Calculated properties

formula, space group, system, functional, result
Ba2NF, R-3m, -, PBEsol, minimum optical phonon frequency ω_min at the Γ point (imaginary modes negative) 41.93 cm-1
ordered Rb₀.₅Na₀.₅ZnP, P-3m1, -, PBEsol, minimum optical phonon frequency ω_min at the Γ point (imaginary modes negative) 61.50 cm-1
alpha-Ti, P63/mmc, +4.5% shear strain between [11-20] and [1-100], MEAM (force field), minimum optical phonon frequency ω_min at the Γ point (imaginary modes negative) 171.4 cm-1
Au₂AsPS₈, C2, -, r²SCAN+D3(BJ), minimum optical phonon frequency ω_min at the Γ point (imaginary modes negative) 69.49 cm-1
RbCsSbF₅, Amm2, -0.8% equibiaxial strain in (100), r2SCAN, "minimum optical phonon frequency ω_min at the Γ point (imaginary modes negative) 27.55 cm-1; orientationally averaged electronic relative permittivity εr,∞ 2.373; directionally averaged long-wavelength refractive index 1.540"
HfV2PtS8, C2/m, -, PBEsol, minimum optical phonon frequency ω_min at the Γ point (imaginary modes negative) -78.01 cm-1
ZnCrO3, R-3, -, PBEsol, minimum optical phonon frequency ω_min at the Γ point (imaginary modes negative) 119.8 cm-1
ordered Ba₀.₅Ca₀.₅Ga₂O₄, Imm2, at 5 GPa, r2SCAN, "minimum optical phonon frequency ω_min at the Γ point (imaginary modes negative) 93.83 cm-1; orientationally averaged electronic relative permittivity εr,∞ 3.353; directionally averaged long-wavelength refractive index 1.831"
Au₂Ca₂SeTeF₂, P4mm, -, SevenNet-0 (machine-learned potential), minimum optical phonon frequency ω_min at the Γ point (imaginary modes negative) -75.40 cm-1
RuMoTi₂, Fm-3m, -, LDA, minimum optical phonon frequency ω_min at the Γ point (imaginary modes negative) 186.0 cm-1
ordered Ga₀.₂₅Al₀.₇₅N, P-43m, -, PBEsol, "minimum optical phonon frequency ω_min at the Γ point (imaginary modes negative) 242.7 cm-1; κl,avg (300 K) 117.4 W/m·K; isotropic average of the lattice thermal conductivity tensor at room temperature in the absence of isotopic disorder 123.3 W/m·K"
Mn₂EuP₂, P-3m1, lattice fixed to that of EuMn₂As₂, PBEsol, minimum optical phonon frequency ω_min at the Γ point (imaginary modes negative) 111.9 cm-1
Al4PAs2Sb, R3m, at 3 GPa, PBEsol, "minimum optical phonon frequency ω_min at the Γ point (imaginary modes negative) 43.42 cm-1; κl,avg (300 K) 21.16 W/m·K; κ_lat ⊥ c at room temperature 25.63 W/m·K; isotropic average of the lattice thermal conductivity tensor at room temperature in the absence of isotopic disorder 21.31 W/m·K"
SrAu4P2, R-3m, -, r2SCAN, minimum optical phonon frequency ω_min at the Γ point (imaginary modes negative) -91.89 cm-1
In5BAs2Sb4, P3m1, -, PET-OMat-S (machine-learned potential), minimum optical phonon frequency ω_min at the Γ point (imaginary modes negative) 10.45 cm-1
AlLaLi₂O₄, I-42m, -, HSEsol, minimum optical phonon frequency ω_min at the Γ point (imaginary modes negative) 190.4 cm-1